Calculated properties

gallium nitride, Ta interstitial (Ta$_\text{i}$), net spin 1 μB at charge +4 and 0 μB at charge +3, in a metastable form at charge +3 by HISS (remark: the same atoms are lower as another defect; an unsure charge correction) => mass-weighted displacement ΔQ between charge states +4 and +3 7.31 amu^½ Å, largest atom displacement on changing charge state, +4/+3 0.39 Å
4H-silicon carbide, complex of P on the C site and Mg on the Si site (PC–MgSi), on the quasi-cubic site of C and the quasi-cubic site of Si, net spin 3 μB at charge +2 and 2 μB at charge +1 by DFT (r2SCAN) (remark: the spin is unsure; one charge would lose its carrier to a band) => mass-weighted displacement ΔQ between charge states +2 and +1 0.79 amu^½ Å, largest atom displacement on changing charge state, +2/+1 0.07 Å
ordered Hf$_{0.5}$Zr$_{0.5}$O$_{2}$ in Pc, #7, Cr on the Hf site (CrHf), net spin 1 μB at charge +1 and 2 μB at charge 0 by HISS => mass-weighted displacement ΔQ between charge states +1 and 0 3.40 amu^½ Å, largest atom displacement on changing charge state, +1/0 0.34 Å
N_O point defect close to the interface of amorphous Al$_{2}$O$_{3}$ on amorphous InGaZnO$_{4}$, 1.4 Å into the amorphous Al2O3 from interface 2, at a site bonded to 3 Al by hybrid DFT (HSE06) (remark: one site in one model; one charge is only metastable; includes a wider rearrangement of the stack; not converged with the cell's size; an unsure charge correction; this method missed its lab check; includes rebonding) => mass-weighted displacement ΔQ between charge states +4 and +3 14.3 amu^½ Å
silicon, complex of S at a substitutional site and Pt at a substitutional site (SSi–PtSi), net spin 1 μB at charge +1 and 2 μB at charge 0 by HISS (remark: the spin is unsure) => mass-weighted displacement ΔQ between charge states +1 and 0 1.51 amu^½ Å, largest atom displacement on changing charge state, +1/0 0.10 Å
monoclinic hafnia, complex of the O vacancy and Mg on the Hf site (VO–MgHf), on the O site with 3 Hf neighbours at a mean 2.08 Å, net spin 1 μB at charge -1 and 0 μB at charge -2, in a metastable form at charge -2 by DD-r2SCAN => mass-weighted displacement ΔQ between charge states -1 and -2 2.84 amu^½ Å, largest atom displacement on changing charge state, -1/-2 0.15 Å
oxygen interstitial near the heterointerface of an amorphous ZrO$_{2}$ film on amorphous Al$_{2}$O$_{3}$, 0.2 Å into the amorphous Al2O3 from interface 2, bonded to 1 Al + 1 O + 2 Zr at charge 0, bonded to 1 Al + 2 Zr at charge -2 by hybrid DFT (HSE06) (remark: one site in one model; a metastable level; this method missed its lab check; includes rebonding) => mass-weighted displacement ΔQ between charge states 0 and -1 4.9 amu^½ Å
m-zirconium dioxide, As on the O site (AsO), on the O site with 3 Zr neighbours at a mean 2.09 Å, net spin 1 μB at charge +6 and 0 μB at charge +5, in a metastable form at charge +5 by HISS (remark: it has rearranged away from the named sites; one charge is never the lowest (negative U); an unsure charge correction) => mass-weighted displacement ΔQ between charge states +6 and +5 3.74 amu^½ Å, largest atom displacement on changing charge state, +6/+5 0.37 Å
HfSiO4 in I41/amd, N on O's site, net spin 1 μB at charge +4 and 2 μB at charge +3 by hybrid DFT (HSE06) (remark: it has rearranged away from the named sites; the same atoms are lower as another defect; one charge is never the lowest (negative U); the spin is unsure) => mass-weighted displacement ΔQ between charge states +4 and +3 10.05 amu^½ Å, largest atom displacement on changing charge state, +4/+3 1.21 Å
interstitial O near the interface of amorphous Al2O3 on amorphous SiO2, 5.5 Å into the amorphous SiO2 from interface 1, bonded to 2 Si at charge +1, bonded to 2 Si at charge -2 by hybrid DFT (HSE06) (remark: one site in one model; a metastable level; includes a wider rearrangement of the stack; the defect moves or rebonds away from this site; not converged with the cell's size; its depth differs with its charge; this method missed its lab check; includes rebonding) => mass-weighted displacement ΔQ between charge states 0 and -1 30.4 amu^½ Å
near-interface H interstitial at coherently strained Al$_{0.5}$Ga$_{0.5}$N on GaN(0001), 2.6 Å into the Al0.5Ga0.5N from interface 2, the N face, (000-1), of GaN against Al0.5Ga0.5N, bonded to 1 Ga + 1 N at charge +1, bonded to 1 Al + 2 Ga at charge -1 by hybrid DFT (HSE06) (remark: one site in one model; this method missed its lab check; includes rebonding) => mass-weighted displacement ΔQ between charge states +1 and -1 7.5 amu^½ Å
β-silicon nitride in P6$_{3}$/m, #176, complex of C on the Si site and C on the Si site (CSi–CSi), net spin 0 μB at charge -2 and 1 μB at charge -3, in a metastable form at charge -2 by hybrid DFT (HSE06) (remark: it has rearranged away from the named sites; one charge is never the lowest (negative U)) => mass-weighted displacement ΔQ between charge states -2 and -3 3.89 amu^½ Å, largest atom displacement on changing charge state, -2/-3 0.81 Å
rutile GeO2 in P42/mnm, N on O's site, net spin 1 μB at charge +2 and 0 μB at charge +1, in a metastable form at charge +2 by DD-r2SCAN (remark: one charge is never the lowest (negative U)) => mass-weighted displacement ΔQ between charge states +2 and +1 3.22 amu^½ Å, largest atom displacement on changing charge state, +2/+1 0.40 Å
zinc-blende GaAs in F-43m, Ir on Ga's site, net spin 0 μB at charge +2 and 1 μB at charge +1 by DFT (r2SCAN) => mass-weighted displacement ΔQ between charge states +2 and +1 2.29 amu^½ Å, largest atom displacement on changing charge state, +2/+1 0.10 Å
magnesium oxide, Nb on the Mg site (NbMg), net spin 2 μB at charge +1 and 3 μB at charge 0 by HISS => mass-weighted displacement ΔQ between charge states +1 and 0 1.09 amu^½ Å, largest atom displacement on changing charge state, +1/0 0.10 Å
an In vacancy near the interface of pseudomorphic In0.5Ga0.5As on InP(001), 2.2 Å into the In0.5Ga0.5As from interface 1, at a site bonded to 4 As by hybrid DFT (HSE06) (remark: one site in one model; one charge is only metastable; the defect moves or rebonds away from this site; this method missed its lab check; includes rebonding) => mass-weighted displacement ΔQ between charge states +3 and +1 32.1 amu^½ Å
α-quartz silica, complex of the O vacancy and C on the Si site (VO–CSi), net spin 1 μB at charge +1 and 0 μB at charge 0, in a metastable form at charge 0 by hybrid DFT (HSE06) (remark: one charge is never the lowest (negative U)) => mass-weighted displacement ΔQ between charge states +1 and 0 10.58 amu^½ Å, largest atom displacement on changing charge state, +1/0 1.14 Å
aluminum nitride, Re on the Al site (ReAl), net spin 4 μB at charge 0 and 5 μB at charge -1, in a metastable form at charge 0 by HISS => mass-weighted displacement ΔQ between charge states 0 and -1 3.28 amu^½ Å, largest atom displacement on changing charge state, 0/-1 0.26 Å
N_O point defect close to the interface of amorphous Al$_{2}$O$_{3}$ on amorphous In$_{3}$GaZn$_{2}$O$_{8}$, 0.2 Å into the amorphous Al2O3 from interface 1, at a site bonded to 3 Al by hybrid DFT (HSE06) (remark: one site in one model; not converged with the cell's size; this method missed its lab check; includes rebonding) => mass-weighted displacement ΔQ between charge states +2 and +1 9.4 amu^½ Å
oxygen vacancy near the interface of germanium (001) with HfO$_{2}$, 0.4 Å into the amorphous HfO2 from interface 1, the upper (001) face of Ge against HfO2, at a site bonded to 2 Ge + 1 Hf by hybrid DFT (HSE06) (remark: one site in one model; one charge is only metastable; a nearby site is lower; a lower state of another sort isn't counted; includes a wider rearrangement of the stack; a lower structure may be missing; a broken-symmetry spin state; this method missed its lab check; includes rebonding) => mass-weighted displacement ΔQ between charge states +2 and 0 36.8 amu^½ Å